Compound; Space group; System; experiment; Method; Result
AlB3N3P; P3m1; at 1.5 GPa; -; PBE+D3(BJ); DOS near EF (about ±0.2 eV) 0.089 states/eV per atom
CdZnSn2O6; R3; -; -; SevenNet-0 (machine-learned potential); "elastic stiffness c44 19.75 GPa; νH 0.382; speed of sound (longitudinal, polycrystalline) 5.158 km/s; transverse wave speed cT in a polycrystalline solid 2.258 km/s; ΘD (elastic) 325.1 K"
CdSiMoO6; P312; uniaxial [1-100] strain of +3.6%; -; PET-OMat-S+D3(BJ) (machine-learned potential); "elastic strain energy 9.196 meV/atom; uniaxial tensile stress (negative in compression) 7.154 GPa"
InGaAl2Se6; R3; +2.4% (0001) biaxial strain, out-of-plane dimension fixed; -; GGA-PBE; "average distance from each atom to its closest neighbor 2.631 angstrom; minimum distance from Se to its nearest neighbors 2.600 angstrom; maximum first-shell bond length around selenium 2.874 angstrom"
ZrTiN2; P4/mmm; -; -; PET-OMat-S (machine-learned potential); E − E(P-6m2) -68.05 meV/atom
rock-salt RbCl; Fm-3m; -; band gap = 8.2 eV (NaCl type); DFT-LDA; calculated smallest direct gap 4.968 eV
Fe4Co5Zn3O16; P-4m2; -; -; PBE+U; net magnetic moment μ 0.61 Bohr magnetons per atom
FeB-type TiSi; Pnma; -1% uniaxial strain along [100]; -; GGA-PBE; "DOS near EF (about ±0.2 eV) 0.309 states/eV per atom; elastic strain energy 0.803 meV/atom; uniaxial tensile stress (negative in compression) -1.717 GPa"
NbWAl10; P312; -; -; GGA-PBE; volume 15.9 Å³/atom
GaAl2P3; Cc; +3.6% biaxial strain in the (010) plane; -; GGA-PBE; "hole effective mass (harmonic mean over directions) 0.285 mₑ; elastic strain energy 27.61 meV/atom; half-trace of the in-plane stress tensor (compression negative) 5.705 GPa"
PbSiN2; P3m1; biaxial ε∥ = +0.5%, (0001) plane; -; r2SCAN+rVV10; calculated band gap 1.24 eV
C16 Zr2Rh; -; biaxial ε∥ = -1.5%, (001) plane; -; LAK; DOS near EF (about ±0.2 eV) 1.146 states/eV per atom